Calculated properties

crystal  system  method  remark  initial-state Ga 1s core-level binding energy shift relative to the Ga average in the defect-free film [eV]  change in the atom's initial-state Ga 1s binding energy on introducing the defect [eV]
amorphous indium gallium zinc oxide with an atomic ratio of In:Ga:Zn = 2:1:3  Ga atom (bonded to 5 O; 2.60 Å from the defect) at interstitial H (charge +1; as a hydroxyl; nearest metals In at 2.5 Å, In at 2.6 Å, Ga at 2.6 Å, Zn at 2.7 Å and In at 2.7 Å)  DFT-r2SCAN  not checked against measurements; a learned potential made the glass; without the cell's charged background, about 0.2 eV higher per unit of positive charge; with the core hole its sign may differ  0.20  0.13
amorphous indium gallium zinc oxide with an atomic ratio of In:Ga:Zn = 2:3:1  Ga atom (bonded to 4 O; 3.50 Å from the defect) at an O vacancy holding one H (charge +1; as H on metal; the missing O was bonded to 1 In and 2 Ga; nearest metals Ga at 1.6 Å, In at 2.5 Å, Ga at 2.8 Å, Ga at 2.8 Å and In at 3.2 Å)  DFT-r2SCAN  not checked against measurements; a learned potential made the glass; includes a lasting rearrangement of the glass; without the cell's charged background, about 0.2 eV higher per unit of positive charge; with the core hole its sign may differ  0.21  0.18
amorphous indium gallium zinc oxide with an atomic ratio of In:Ga:Zn = 1:1:2  Ga atom (bonded to 4 O; 3.75 Å from the defect) at an O vacancy holding one H (charge +1; as H on metal; the missing O was bonded to 2 Ga and 1 Zn; nearest metals Ga at 1.7 Å, Zn at 2.1 Å, Ga at 2.4 Å, Zn at 3.5 Å and Zn at 3.6 Å)  DFT-r2SCAN  not checked against measurements; a learned potential made the glass; without the cell's charged background, about 0.2 eV higher per unit of positive charge; with the core hole its sign may differ  0.27  -0.02
a-InGaO (In:Ga = 1:1)  Ga atom (bonded to 4 O; 3.61 Å from the defect) at an O vacancy with one H 3.4 Å away (charge -1; as H on metal; the missing O was bonded to 3 In and 1 Ga; the metals nearest to the vacant site are In at 1.5 Å, In at 2.0 Å, Ga at 2.2 Å, In at 3.3 Å and Ga at 3.6 Å)  DFT-r2SCAN  not checked against measurements; a learned potential made the glass; metals trap two of the electrons, and in HSE06 such forms are almost never as stable as charge +1; without the cell's charged background, about 0.2 eV higher per unit of positive charge; with the core hole its sign may differ  0.10  0.09
amorphous In-Ga oxide (In:Ga = 1:2)  Ga atom (bonded to 5 O; 3.90 Å from the defect) at interstitial H (charge -1; as H on metal; nearest metals In at 1.8 Å, Ga at 1.9 Å, Ga at 2.6 Å, In at 2.7 Å and Ga at 3.2 Å)  DFT-r2SCAN  not checked against measurements; a learned potential made the glass; usually not the lowest form at this charge; without the cell's charged background, about 0.2 eV higher per unit of positive charge; with the core hole its sign may differ  -0.40  -0.05
amorphous In-Ga oxide (In:Ga = 2:1)  Ga atom (bonded to 4 O; to 5 O without the defect; 2.81 Å from the defect) at an O vacancy (charge +2; the missing O was bonded to 3 Ga; nearest metals Ga at 2.2 Å, Ga at 2.5 Å, Ga at 2.6 Å, Ga at 2.8 Å and Ga at 3.1 Å)  DFT-r2SCAN  not checked against measurements; a learned potential made the glass; the structure isn't a minimum in HSE06; without the cell's charged background, about 0.2 eV higher per unit of positive charge; with the core hole its sign may differ  0.58  0.22
a-GaZnO (Ga:Zn = 2:1)  Ga atom (with a share of the trapped electrons; neighbours O at 1.85, 1.86 and 1.93 Å; nearest metal Ga at 2.47 Å; 4.62 Å from the defect) at interstitial H (charge -1; as a hydroxyl; nearest metals Ga at 2.5 Å, Ga at 2.7 Å, Ga at 3.1 Å, Ga at 3.3 Å and Ga at 3.3 Å)  DFT-r2SCAN  not checked against measurements; a learned potential made the glass; metals trap two of the electrons; includes a lasting rearrangement of the glass; without the cell's charged background, about 0.2 eV higher per unit of positive charge; with the core hole its sign may differ  0.09  0.34
amorphous indium gallium zinc oxide with an atomic ratio of In:Ga:Zn = 3:1:2  Ga atom (bonded to 4 O; 3.60 Å from the defect) at an O vacancy (charge 0; the missing O was bonded to 2 In, 1 Ga and 1 Zn; nearest metals In at 1.7 Å, Ga at 1.8 Å, In at 2.7 Å, Zn at 2.7 Å and Ga at 3.6 Å)  DFT-r2SCAN  not checked against measurements; a learned potential made the glass; with the core hole its sign may differ  0.14  -0.17
amorphous In-Ga oxide (In:Ga = 1:5)  Ga atom (bonded to 5 O; 3.16 Å from the defect) at interstitial H (charge -1; as H on metal; nearest metals Ga at 1.9 Å, In at 1.9 Å, Ga at 3.0 Å, Ga at 3.2 Å and Ga at 3.5 Å)  DFT-r2SCAN  not checked against measurements; a learned potential made the glass; usually not the lowest form at this charge; without the cell's charged background, about 0.2 eV higher per unit of positive charge; with the core hole its sign may differ  -0.15  -0.06
amorphous In-Ga-Zn oxide (In:Ga:Zn = 1:4:1)  Ga atom (with a share of the trapped electrons; neighbours O at 1.90, 1.91 and 1.93 Å; nearest metal In at 2.68 Å; 3.85 Å from the defect) at interstitial H (charge -1; as a hydroxyl; nearest metals Ga at 2.5 Å, In at 2.7 Å, In at 2.8 Å, In at 3.2 Å and Ga at 3.2 Å)  DFT-r2SCAN  not checked against measurements; a learned potential made the glass; metals trap two of the electrons, and in HSE06 such forms are almost never as stable as charge +1; without the cell's charged background, about 0.2 eV higher per unit of positive charge; with the core hole its sign may differ  -0.60  -0.55
amorphous-phase Ga2O3  Ga atom (bonded to 5 O and 1 H; to 5 O without the defect; 2.15 Å from the defect) at interstitial H (charge -1; as H on metal; nearest metals Ga at 1.5 Å, Ga at 2.2 Å, Ga at 2.7 Å, Ga at 2.8 Å and Ga at 2.9 Å)  DFT-r2SCAN  not checked against measurements; a learned potential made the glass; usually not the lowest form at this charge; without the cell's charged background, about 0.2 eV higher per unit of positive charge; with the core hole its sign may differ  0.04  -0.02
a-GaZnO (Ga:Zn = 5:1)  Ga atom (bonded to 4 O and 1 H; to 4 O without the defect; 1.74 Å from the defect) at an O vacancy with two H 2.7 and 4.2 Å away (charge +2; as one H on metal and a hydroxyl; the missing O was bonded to 3 Ga; the metals nearest to the vacant site are Ga at 2.0 Å, Ga at 2.1 Å, Ga at 2.4 Å, Ga at 2.8 Å and Ga at 3.4 Å)  DFT-r2SCAN  not checked against measurements; a learned potential made the glass; without the cell's charged background, about 0.2 eV higher per unit of positive charge; with the core hole its sign may differ  0.27  0.14
amorphous In-Ga-Zn oxide (In:Ga:Zn = 4:1:1)  Ga atom (bonded to 5 O; 3.70 Å from the defect) at an O vacancy with one H 3.2 Å away (charge -1; as H on metal; the missing O was bonded to 2 In, 1 Ga and 1 Zn; the metals nearest to the vacant site are Ga at 1.5 Å, In at 1.9 Å, In at 2.1 Å, Ga at 3.7 Å and In at 3.8 Å)  DFT-r2SCAN  not checked against measurements; a learned potential made the glass; it may ionize in a larger cell; metals trap two of the electrons, and in HSE06 such forms are almost never as stable as charge +1; includes a lasting rearrangement of the glass; without the cell's charged background, about 0.2 eV higher per unit of positive charge; with the core hole its sign may differ  0.47  0.36
amorphous In-Ga-Zn oxide (In:Ga:Zn = 3:2:1)  Ga atom (bonded to 4 O; 2.44 Å from the defect) at interstitial H (charge -1; as a hydroxyl; nearest metals Ga at 2.4 Å, In at 2.8 Å, In at 3.0 Å, In at 3.2 Å and Ga at 3.2 Å)  DFT-r2SCAN  not checked against measurements; a learned potential made the glass; it may ionize in a larger cell; metals trap two of the electrons, and in HSE06 such forms are almost never as stable as charge +1; includes a lasting rearrangement of the glass; without the cell's charged background, about 0.2 eV higher per unit of positive charge; with the core hole its sign may differ  -0.27  -0.38
amorphous Ga-Zn oxide (Ga:Zn = 1:2)  Ga atom (bonded to 3 O and 1 H; to 4 O without the defect; 1.74 Å from the defect) at an O vacancy holding one H (charge +1; as H on metal; the missing O was bonded to 3 Ga; nearest metals Ga at 1.8 Å, Ga at 1.9 Å, Ga at 2.5 Å, Zn at 3.4 Å and Zn at 3.6 Å)  DFT-r2SCAN  not checked against measurements; a learned potential made the glass; includes a lasting rearrangement of the glass; without the cell's charged background, about 0.2 eV higher per unit of positive charge; with the core hole its sign may differ  0.75  0.44
amorphous indium gallium zinc oxide with an atomic ratio of In:Ga:Zn = 1:2:1  Ga atom (bonded to 4 O; 3.52 Å from the defect) at an O vacancy (charge +2; the missing O was bonded to 1 In and 2 Ga; nearest metals Ga at 2.1 Å, Ga at 2.3 Å, In at 3.2 Å, In at 3.4 Å and Ga at 3.5 Å)  DFT-r2SCAN  not checked against measurements; a learned potential made the glass; the structure isn't a minimum in HSE06; includes a lasting rearrangement of the glass; without the cell's charged background, about 0.2 eV higher per unit of positive charge; with the core hole its sign may differ  -0.10  0.12
amorphous In-Ga-Zn oxide (In:Ga:Zn = 3:1:1)  Ga atom (bonded to 4 O; 2.73 Å from the defect) at interstitial H (charge +1; as a hydroxyl; nearest metals In at 2.6 Å, In at 2.6 Å, In at 2.6 Å, Ga at 2.7 Å and In at 2.8 Å)  DFT-r2SCAN  not checked against measurements; a learned potential made the glass; includes a lasting rearrangement of the glass; without the cell's charged background, about 0.2 eV higher per unit of positive charge; with the core hole its sign may differ  -0.01  -0.19
a-GaZnO (Ga:Zn = 1:1)  Ga atom (with a share of the trapped electrons; neighbours O at 1.85, 1.86 and 2.13 Å; nearest metal Ga at 2.41 Å; 2.76 Å from the defect) at interstitial H (charge -1; as a hydroxyl; nearest metals Zn at 2.2 Å, Zn at 2.5 Å, Ga at 2.7 Å, Ga at 2.8 Å and Ga at 3.0 Å)  DFT-r2SCAN  not checked against measurements; a learned potential made the glass; metals trap two of the electrons; without the cell's charged background, about 0.2 eV higher per unit of positive charge; with the core hole its sign may differ  -0.26  -0.18
amorphous indium gallium zinc oxide with an atomic ratio of In:Ga:Zn = 1:3:2  Ga atom (bonded to 4 O; 3.65 Å from the defect) at interstitial H (charge -1; as a hydroxyl; nearest metals Zn at 2.7 Å, Ga at 2.7 Å, Ga at 2.9 Å, In at 2.9 Å and Ga at 3.2 Å)  DFT-r2SCAN  not checked against measurements; a learned potential made the glass; metals trap two of the electrons, and in HSE06 such forms are almost never as stable as charge +1; without the cell's charged background, about 0.2 eV higher per unit of positive charge; with the core hole its sign may differ  0.67  0.08
amorphous indium gallium zinc oxide with an atomic ratio of In:Ga:Zn = 2:1:2  Ga atom (bonded to 5 O; 3.56 Å from the defect) at an O vacancy holding two H (charge 0; as two H on metals; the missing O was bonded to 2 In and 1 Zn; nearest metals Zn at 2.0 Å, In at 2.1 Å, Zn at 2.9 Å, In at 3.1 Å and Zn at 3.4 Å)  DFT-r2SCAN  not checked against measurements; a learned potential made the glass; includes a lasting rearrangement of the glass; with the core hole its sign may differ  -0.08  0.07